Simulation summary

Task: estimate the PBE+D3(BJ) result for ordered Ga0.5Al0.5As0.5Sb0.5 [No. 156] ((0001)-plane biaxial strain: +1.6%).
Answer: average volume per atom 26.4 A^3/atom